r2SCAN+rVV10 run on NH2/H-terminated Si(100)-(2×1) (one of each per dimer, all NH2 on the same side of the dimer row), band of the scissor of NH2 bonded to Hf and Si (one mode per cell) at the reacting site after the step N-H* + HfCl4 → N-HfCl3* + HCl, 1.2 nm² cell (remark: not checked against measurements; this method's intensities are noisy on Si and Ge, and weak ones by twofold or more; the product may have lower forms) finished: infrared intensity per cell for polarization perpendicular to the surface = 1.8 km/mol